Compound & Case & Method & Remark & Energy of the transition state less that on the clean surface, both relative to the gas [eV] \\
\hline
the reaction Ru(MeCp)2* → Ru(MeCp)* + (MeCp)* on Ru(0001) precovered with 1.3 (MeCp) per nm² & 1.59 nm² cell & optB88-vdW//rev-vdW-DF2 & the same calculation in rev-vdW-DF2 missed its lab check on clean surfaces' barriers; the clean surface was searched harder than the layer; DFT didn't follow the whole path; the clean surface's value is doubtful & 0.44 \\
the reaction (CH3)2NNH2* → CH3N(CH2)NH2* + H* on Rh(111) precovered with 1.9 (Cp) per nm² & 1.57 nm² cell & rev-vdW-DF2 & this method missed its lab check on clean surfaces' barriers; the clean surface's cell may differ in width & 0.47 \\
HF* dissociation to F* + H* on F-precovered (17.2 nm⁻²) Al-terminated Al$_3$Ta(110) & 1.4 nm² cell & RPBE//rev-vdW-DF2 & the layer has a lower arrangement that the search missed; the surface itself rearranges; counts from the reactant's rearranged layer; the top may be too high, as its layer is in a higher form than the reactant's; may include a further rebuilding of the surface; the layer is metastable; it binds differently on the clean surface & 1.32 \\
reaction Cu(dmap)2* → Cu(CH3N(CH3)CH2C(CH3)O)(dmap)* + H* on Al-terminated θ-CuAl2(001) precovered with 15.9 Al per nm² & 1.83 nm² cell, dmap: 1-dimethylamino-2-propoxide & rev-vdW-DF2 & this method missed its lab check on clean surfaces' barriers; the clean surface was searched harder than the layer; it binds differently on the clean surface & 0.51 \\